Calculated properties

A platinum dopant on an aluminum site (PtAl) in CuAu-ordered Ga$_{0.5}$Al$_{0.5}$As (ordered alloy) was studied in r2SCAN (remark: this charge state isn't settled), where its nearest-neighbour Pt–As distance, charge state +1 equals 2.41 Å, its Pt dopant offset from the lattice site at q = +1 equals 0.17 Å, its nearest-neighbour Pt–As distance, charge state 0 equals 2.42 Å, its Pt dopant offset from the lattice site at q = 0 equals 0.16 Å, its nearest-neighbour Pt–As distance, charge state -1 equals 2.43 Å and its Pt dopant offset from the lattice site at q = -1 equals 0.15 Å. Platinum at an interstitial site (Pt$_{i}$) in zinc blende indium arsenide (F$\bar{4}$3m) was studied in HSE06, where its nearest-neighbour Pt–As distance, charge state +1 equals 2.51 Å and its nearest-neighbour Pt–As distance, charge state 0 equals 2.55 Å.